First-principles data

aqueous conversion of [La(C2HO4)(H2O)7]²⁺ (capped square antiprismatic, singlet, ligand bound by 2 carboxyl O, protonated at carboxyl O) to [La(C2HO4)(H2O)8]²⁺ (capped square antiprismatic, singlet, ligand bound by 1 carboxyl O, protonated at carboxyl O), balanced by liquid water; ligand, in any protonation state: oxalate by r²SCAN-D4/SMD//B3LYP-D4 with no outer waters (remark: not checked against measurements) → standard Gibbs energy change at 25 °C 6.4 kJ/mol